Calculated properties

Within HSE, H-decorated O vacancy near the interface of amorphous Al2O3 on amorphous InGaZnO4 (2.0 Å into the a-Al2O3 from interface 1) (remark: one site in one model; the defect moves or rebonds away from this site; a lower structure may be missing; the passivant doesn't stay bonded at the defect; includes a wider rearrangement of the stack; its depth differs with its charge; not checked against measurements) is found to have a passivation reaction energy (negative if exothermic) exchanging atoms with H2 molecules (Fermi level at mid-gap of amorphous InGaZnO4) of -1.98 eV. an O vacancy with added H near the interface of monoclinic HfO2(001) on amorphous SiO2 (distance to interface 1 = 2.5 Å, in m-HfO2) was studied in r²SCAN (remark: one site in one model; a nearby site is lower; a lower state of another sort isn't counted; not checked against measurements), where its passivation reaction energy (negative if exothermic) exchanging atoms with H2 molecules (Fermi level at mid-gap of monoclinic HfO2) equals -0.86 eV. a regular Ge-Ge bond site with hydrogen added near the interface between GeO2 and a (001)-oriented Ge substrate (model 2) (located in Ge, interface 1 at a distance of 0.0 Å) was studied in HISS (remark: one site in one model; the passivant doesn't stay bonded at the defect; not checked against measurements), where its passivation reaction energy (negative if exothermic) exchanging atoms with H2 molecules (Fermi level at mid-gap of Ge) equals -0.02 eV. Within r²SCAN, a Si dangling bond (backed by two Si and one Ge, a centre of the Pb family) with added H near the interface of SiO2 on Si0.5Ge0.5(001) with the in-plane lattice parameter of the Si0.5Ge0.5 fixed to that of Si (0.9 Å from interface 1 on the Si0.5Ge0.5 side) (remark: one site in one model; a lower structure may be missing; the same calculation in HSE06 missed its lab check) is found to have a passivation reaction energy (negative if exothermic) exchanging atoms with H2 molecules (Fermi level at mid-gap of Si0.5Ge0.5) of -0.98 eV. Within HSE, a •N≡Ga3 dangling bond with an added H, near the interface of Si3N4 on polar-face GaN (N-face GaN(000-1)/Si3N4, interface no. 2, 1.0 Å on the GaN side) (remark: one site in one model; a lower structure may be missing; not checked against measurements) is found to have a passivation reaction energy (negative if exothermic) exchanging atoms with H2 molecules (Fermi level at mid-gap of GaN) of -2.25 eV. O vacancy with 2 added H atoms near the amorphous Hf0.5Zr0.5O2/amorphous SiO2 interface (1.2 Å into the a-Hf0.5Zr0.5O2 from interface 1) was studied in r²SCAN (remark: one site in one model; a nearby site is lower; a lower state of another sort isn't counted; a lower structure may be missing; not checked against measurements), where its passivation reaction energy (negative if exothermic) exchanging atoms with H2 molecules (Fermi level at mid-gap of amorphous Hf0.5Zr0.5O2) equals -0.50 eV. C on N's site with added H near the interface of SiO2 on the polar faces of GaN (Ga-face GaN(0001)/SiO2, interface no. 1, 3.9 Å on the GaN side) was studied in r²SCAN (remark: one site in one model; not checked against measurements), where its passivation reaction energy (negative if exothermic) exchanging atoms with H2 molecules (Fermi level at mid-gap of GaN) equals -0.22 eV. N on Si's site with added H near the interface of nitrided SiO2 on 4H-SiC(11-20) (2.3 Å on the 4H-SiC side of interface 1) was studied in HISS (remark: one site in one model; includes a wider rearrangement of the stack; the passivant doesn't stay bonded at the defect; not checked against measurements), where its passivation reaction energy (negative if exothermic) exchanging atoms with H2 molecules (Fermi level at mid-gap of 4H-SiC) equals -0.91 eV. Within HISS, a Si dangling bond (backed by two Si and one O) with added H near the interface of Al2O3/SiO2 on Si(001) (0.6 Å into the Si from interface 1, the upper (001) face of Si against SiO2) (remark: one site in one model; a lower structure may be missing; the same calculation in HSE06 missed its lab check) is found to have a passivation reaction energy (negative if exothermic) exchanging atoms with H2 molecules (Fermi level at mid-gap of Si) of -1.44 eV. a Ga vacancy with added 2 H near the interface of Al2SiO5 on GaN(0001) (3.5 Å into the GaN from interface 1, the Ga face, (0001), of GaN against Al2SiO5) was studied in HISS (remark: one site in one model; the defect moves or rebonds away from this site; includes a wider rearrangement of the stack; not checked against measurements), where its passivation reaction energy (negative if exothermic) exchanging atoms with H2 molecules (Fermi level at mid-gap of GaN) equals -4.58 eV. a Ga vacancy with added H near the interface of pseudomorphic Al0.25Ga0.75N on GaN(0001) (4.2 Å into the Al0.25Ga0.75N from interface 1, the Ga face, (0001), of GaN against Al0.25Ga0.75N) was studied in HSE (remark: one site in one model; not checked against measurements), where its passivation reaction energy (negative if exothermic) exchanging atoms with H2 molecules (Fermi level at mid-gap of GaN) equals -2.68 eV.